Computed values

DFT (PBEsol) run on YSc₂InN₄ in I4/mmm, tetragonal finished: G_Hill = 122.0 GPa, E_Hill = 301.2 GPa, single-crystal elastic constant C11 = 341.0 GPa, single-crystal elastic constant C12 = 100.6 GPa, single-crystal elastic constant C13 = 120.8 GPa